Ca2MgTeO6 in P21/c, at 600 K by DFT-r2SCAN → cubic anharmonicity of the forces at classical thermal amplitudes as a percentage of the harmonic term 20, percentage of the inverse lifetime of heat-carrying phonons due to four-phonon collisions 13, tunnelling contribution as a percentage of thermal conductivity 20
Ba2Bi2O2Se3 in C2/m by r2SCAN+rVV10 → specific heat at constant volume at 298 K 0.218 J/(g K)
Sn3GeSe4 in Pm by r2SCAN+rVV10 and r2SCAN → max. longitudinal piezo coefficient e 0.41 C/m², highest longitudinal piezoelectric charge constant d 14.0 pC/N, largest shear component of the piezoelectric strain tensor 18.2 pC/N, abs(d_h) 10.4 pC/N, longitudinal g_max 62.9 mV m/N, highest electromechanical coupling constant K² (thickness mode) 1.4 %
CaMg2S3 in P-3m1, at T = 600 K by DFT-r2SCAN → frequency below which phonons contribute 50% of κ_L in 100 nm grains 133 1/cm, frequency below which phonons contribute 90% of κ_L in 100 nm grains 259 1/cm